When α-titanium nitride bromide (space group Pmmn) (-0.75% (001) biaxial strain) is calculated with DFT-LDA (remark: without LO-TO splitting), the highest zone-center phonon is 692 cm⁻¹.
When GaAlBN3 (space group P3m1) (at 7.5 GPa) is calculated with PET-MAD-S 1.6 (machine-learned potential) (remark: without LO-TO splitting), the highest zone-center phonon is 1142 cm⁻¹.
When Co2HfGa2 (space group I4/mmm) is calculated with MACE-MPA-0 (machine-learned potential) (remark: without LO-TO splitting), the highest zone-center phonon is 292 cm⁻¹.
When AgSe3 (space group Im-3m) is calculated with GGA-PBE (remark: without LO-TO splitting), the highest zone-center phonon is 155 cm⁻¹.
When tetragonal ordered GeZr0.5Ti0.5O3 (space group I4mm) is calculated with MACE-MPA-0 (machine-learned potential) (remark: without LO-TO splitting), the highest zone-center phonon is 845 cm⁻¹.
We ran SevenNet-l3i5 (machine-learned potential) on monoclinic PtCo2Fe (space group P2/m) (remark: without LO-TO splitting) and found that its highest zone-center phonon is 254 cm⁻¹.
We ran GGA-PBEsol on tetragonal LaMg7 (space group P4/mmm) (+1% (001) biaxial strain) (remark: without LO-TO splitting) and found that its highest zone-center phonon is 237 cm⁻¹.
We ran PET-OMat-S (machine-learned potential) on ZnAl2Se4 (space group I-4) (-1% uniaxial strain along [001]) (remark: without LO-TO splitting) and found that its highest zone-center phonon is 360 cm⁻¹.
When cubic Fe2Ta (space group Fd-3m) is calculated with SevenNet-0 (machine-learned potential) (remark: without LO-TO splitting), the highest zone-center phonon is 269 cm⁻¹.
When MgZn3S2Se2 (space group P3m1) is calculated with r²SCAN (remark: without LO-TO splitting), the highest zone-center phonon is 380 cm⁻¹.
When orthorhombic HfTi3CN3 (space group Amm2) is calculated with GFN1-xTB (tight binding) (remark: without LO-TO splitting), the highest zone-center phonon is 592 cm⁻¹.
We ran MACE-MPA-0 (machine-learned potential) on tetragonal ordered Na0.5Li0.5LuO2 (space group I-4m2) (remark: without LO-TO splitting) and found that its highest zone-center phonon is 445 cm⁻¹.
When L12 Cu3Pd (+2% (111) biaxial strain) is calculated with r²SCAN (remark: without LO-TO splitting), the highest zone-center phonon is 240 cm⁻¹.
We ran PET-OMat-S (machine-learned potential) on rhombohedral germanium carbide (space group R-3m) (remark: without LO-TO splitting) and found that its highest zone-center phonon is 934 cm⁻¹.
When LaBiAl2O6 (space group R32) is calculated with GGA-PBE (remark: without LO-TO splitting), the highest zone-center phonon is 709 cm⁻¹.
When rock-salt hafnium(IV) carbide (space group Fm-3m) (under uniaxial strain of +1.5% in the [001] direction, other dimensions fixed) is calculated with GGA-PBEsol (remark: without LO-TO splitting), the highest zone-center phonon is 457 cm⁻¹.